Calculations on RhPt2Zn (P4/mmm) with DFT (PBEsol) yield a single-crystal elastic constant C13 of 198.5 GPa, a single-crystal elastic constant C33 of 320.8 GPa, a single-crystal elastic constant C44 of 111.4 GPa, a ħω_p (directional average) of 6.406 eV, an ab-plane unscreened plasma frequency of 6.566 eV and a Drude ħω_p (c-axis component) of 6.072 eV.
Calculations on RbAgTe (P63/mmc) with DFT (PBEsol) yield a single-crystal elastic constant C13 of 10.77 GPa, a single-crystal elastic constant C33 of 27.02 GPa, a single-crystal elastic constant C44 of 11.68 GPa, a ν<sub>H</sub> of 0.257, a speed of sound (longitudinal, polycrystalline) of 2.994 km s⁻¹ and an isotropic aggregate V<sub>S</sub> of 1.714 km s⁻¹.
Calculations on KLaSnF<sub>6</sub> (P3) with r2SCAN meta-GGA yield a single-crystal elastic constant C13 of 33.13 GPa, a single-crystal elastic constant C33 of 107.7 GPa, a single-crystal elastic constant C44 of 24.67 GPa, a ν<sub>H</sub> of 0.318, a speed of sound (longitudinal, polycrystalline) of 4.029 km s⁻¹ and an isotropic aggregate V<sub>S</sub> of 2.083 km s⁻¹.
With DFT (PBEsol), we obtain for K<sub>2</sub>SrSnTe<sub>4</sub> (I-42m) a single-crystal elastic constant C13 of 10.89 GPa, a single-crystal elastic constant C33 of 47.07 GPa, a single-crystal elastic constant C44 of 1.19 GPa and a ν<sub>H</sub> of 0.386.
With HSE06 hybrid DFT, we obtain for YHfN2 (R-3m) a single-crystal elastic constant C13 of 122.9 GPa, a single-crystal elastic constant C33 of 436.7 GPa, a single-crystal elastic constant C44 of 177.3 GPa, a ν<sub>H</sub> of 0.200, a speed of sound (longitudinal, polycrystalline) of 6.863 km s⁻¹ and an isotropic aggregate V<sub>S</sub> of 4.201 km s⁻¹.
Calculations on NbVRu<sub>2</sub> (P4/mmm) with DFT (PBEsol) yield a single-crystal elastic constant C13 of 230.4 GPa, a single-crystal elastic constant C33 of 303.6 GPa, a single-crystal elastic constant C44 of 71.30 GPa, a ν<sub>H</sub> of 0.385, a speed of sound (longitudinal, polycrystalline) of 5.893 km s⁻¹ and an isotropic aggregate V<sub>S</sub> of 2.549 km s⁻¹.
With HSE06 hybrid DFT, we obtain for V<sub>2</sub>Co<sub>3</sub>Al (P4/mmm) a single-crystal elastic constant C13 of 103.7 GPa, a single-crystal elastic constant C33 of 253.6 GPa, a single-crystal elastic constant C44 of 77.70 GPa, a largest local spin magnetic moment μ<sub>spin</sub> of 1.862 Bohr magnetons, a ν<sub>H</sub> of 0.265 and a speed of sound (longitudinal, polycrystalline) of 6.369 km s⁻¹.
Calculations on Sr2In2O5 (I-42m) with DFT (PBEsol) yield a single-crystal elastic constant C13 of 104.1 GPa, a single-crystal elastic constant C33 of 149.5 GPa, a single-crystal elastic constant C44 of 47.18 GPa, a ν<sub>H</sub> of 0.359, a speed of sound (longitudinal, polycrystalline) of 5.195 km s⁻¹ and an isotropic aggregate V<sub>S</sub> of 2.438 km s⁻¹.